Computed values

Calculations on AsBa2OPZn2(010) surface (Cm, No. 8) (t_film = 6.1 Å) with DFT-r2SCAN yield a nearest-neighbor distance averaged over all atoms of 2.290 Å, a film thickness (nucleus to nucleus) of 4.630 Å and a minimum distance between any two atoms of 1.908 Å.
With DFT-PBEsol, we obtain for a (100) film of CuZn2Al (about 9 Å thick (on the ordered crystal's own axes), with Au for the outermost Al) a nearest-neighbor distance averaged over all atoms of 2.587 Å, a separation of the outermost nuclei along the surface normal of 6.689 Å and a substituent–host nearest-neighbor distance in the film of 2.622 Å.
With DFT-r2SCAN, we obtain for CCsNSe(010) surface (Pnma, No. 62) (t_film = 15.9 Å) a nearest-neighbor distance averaged over all atoms of 1.835 Å, a film thickness (nucleus to nucleus) of 13.01 Å and a minimum distance between any two atoms of 1.181 Å.
With DFT-PBEsol, we obtain for Sb2Se6Sn3(10-11) surface (P-31m, No. 162) (t_film = 9.3 Å) a nearest-neighbor distance averaged over all atoms of 2.700 Å, a film thickness (nucleus to nucleus) of 7.738 Å and a minimum distance between any two atoms of 2.593 Å.
With DFT-HSE06, we obtain for AsBa2HgSb(100) surface (P21/m, No. 11) (t_film = 15.3 Å) a nearest-neighbor distance averaged over all atoms of 2.891 Å, a film thickness (nucleus to nucleus) of 13.45 Å and a minimum distance between any two atoms of 2.572 Å.
With DFT-r2SCAN, we obtain for the (010) surface of Ca2Pd2Ga (C2/c) (5.6 Å film) a nearest-neighbor distance averaged over all atoms of 2.648 Å, a film thickness (nucleus to nucleus) of 4.426 Å and a minimum distance between any two atoms of 2.474 Å.
With DFT-r2SCAN, we obtain for BaFGaSb(100) surface (P4/nmm, No. 129) (t_film = 7.2 Å) a nearest-neighbor distance averaged over all atoms of 2.653 Å, a film thickness (nucleus to nucleus) of 5.176 Å and a minimum distance between any two atoms of 2.560 Å.
With DFT-r2SCAN, we obtain for Pd2Sc3(100) surface (P4/mbm, No. 127) (t_film = 10.9 Å) a nearest-neighbor distance averaged over all atoms of 2.721 Å, a film thickness (nucleus to nucleus) of 9.378 Å and a minimum distance between any two atoms of 2.678 Å.
With DFT-HSE06, we obtain for Al4GaP2Sb3(010) surface (Cm, No. 8) (t_film = 4.2 Å) a nearest-neighbor distance averaged over all atoms of 2.422 Å, a film thickness (nucleus to nucleus) of 3.232 Å and a minimum distance between any two atoms of 2.287 Å.
Calculations on FeMn4Ti5(101) surface (P4/mmm, No. 123) (t_film = 5.8 Å) with DFT-r2SCAN (remark: doubtful) yield a nearest-neighbor distance averaged over all atoms of 2.560 Å, a film thickness (nucleus to nucleus) of 5.802 Å and a minimum distance between any two atoms of 2.475 Å.
Calculations on GaSiSr(11-20) surface (P-6m2, No. 187) (t_film = 16.6 Å) with DFT-r2SCAN yield a nearest-neighbor distance averaged over all atoms of 2.729 Å, a film thickness (nucleus to nucleus) of 15.37 Å and a minimum distance between any two atoms of 2.386 Å.
With DFT-HSE06, we obtain for BO2SeY(100) surface (Cmc21, No. 36) (t_film = 11.2 Å) a nearest-neighbor distance averaged over all atoms of 1.811 Å, a film thickness (nucleus to nucleus) of 8.910 Å and a minimum distance between any two atoms of 1.318 Å.
Calculations on SnTi2(001) surface (I4/mmm, No. 139) (t_film = 18.0 Å) with DFT-r2SCAN yield a nearest-neighbor distance averaged over all atoms of 2.856 Å, a film thickness (nucleus to nucleus) of 16.35 Å and a minimum distance between any two atoms of 2.831 Å.
Calculations on Al4As3InSb2(010) surface (Imm2, No. 44) (t_film = 8.4 Å) with DFT-HSE06 yield a nearest-neighbor distance averaged over all atoms of 2.527 Å, a film thickness (nucleus to nucleus) of 7.131 Å and a minimum distance between any two atoms of 2.422 Å.
With DFT-r2SCAN, we obtain for PS4Sc5(001) surface (Immm, No. 71) (t_film = 9.1 Å) a nearest-neighbor distance averaged over all atoms of 2.551 Å, a film thickness (nucleus to nucleus) of 7.494 Å and a minimum distance between any two atoms of 2.449 Å.
Calculations on the (100) surface of FePd2Cu (I4/mmm) (9.7 Å film) with DFT-PBEsol yield a nearest-neighbor distance averaged over all atoms of 2.573 Å, a film thickness (nucleus to nucleus) of 7.769 Å and a minimum distance between any two atoms of 2.533 Å.
Calculations on GdOs2Si2(100) surface (I4/mmm, No. 139) (t_film = 6.2 Å) with DFT-PBEsol yield a nearest-neighbor distance averaged over all atoms of 2.510 Å, a film thickness (nucleus to nucleus) of 4.229 Å and a minimum distance between any two atoms of 2.321 Å.
With DFT-r2SCAN, we obtain for the (110) surface of PtPd4 (I4/m) (8.7 Å film) a nearest-neighbor distance averaged over all atoms of 2.688 Å, a film thickness (nucleus to nucleus) of 7.609 Å and a minimum distance between any two atoms of 2.661 Å.
Calculations on CaFeGe2Ir(100) surface (I-4m2, No. 119) (t_film = 4.1 Å) with DFT-PBEsol yield a nearest-neighbor distance averaged over all atoms of 2.510 Å, a film thickness (nucleus to nucleus) of 3.316 Å and a minimum distance between any two atoms of 2.430 Å.
Calculations on the (110) surface of ScNi5Al4 (P4/mmm) (6.1 Å film) with DFT-r2SCAN yield a nearest-neighbor distance averaged over all atoms of 2.442 Å, a film thickness (nucleus to nucleus) of 4.695 Å and a minimum distance between any two atoms of 2.331 Å.
With DFT-r2SCAN, we obtain for LaO6OsRa2(110) surface (Fm-3m, No. 225) (t_film = 9.1 Å) (remark: not the ground state) a nearest-neighbor distance averaged over all atoms of 2.168 Å, a film thickness (nucleus to nucleus) of 8.539 Å and a minimum distance between any two atoms of 1.858 Å.
Calculations on a thin (10-10)-oriented layer of Cu2LiP2Y (about 14 Å thick, with silver in place of the outermost copper) with DFT-PBEsol yield a nearest-neighbor distance averaged over all atoms of 2.445 Å, a separation of the outermost nuclei along the surface normal of 13.09 Å and a substituent–host nearest-neighbor distance in the film of 2.503 Å.
With DFT-r2SCAN, we obtain for the (001) surface of NiB (Cmcm) (7.4 Å film) a nearest-neighbor distance averaged over all atoms of 1.924 Å, a film thickness (nucleus to nucleus) of 5.817 Å and a minimum distance between any two atoms of 1.779 Å.
With DFT-r2SCAN, we obtain for GeLaPtSi(010) surface (P21/m, No. 11) (t_film = 13.0 Å) a nearest-neighbor distance averaged over all atoms of 2.638 Å, a film thickness (nucleus to nucleus) of 10.98 Å and a minimum distance between any two atoms of 2.368 Å.